DFT results

SCAN predicts that MgGa2Se3Te (space group C2) has a directionally averaged hole effective mass (harmonic mean) of 0.421 m_e.
r²SCAN+SOC gives the point defect Zr_Nb (next to 8 Nb) in intermetallic Nb₉Mo₇ (space group Pm3̄m) (1 in 18) (remark: doubtful: it includes the strain energy of another functional's geometry) a substitution energy E_sub of 0.59 eV.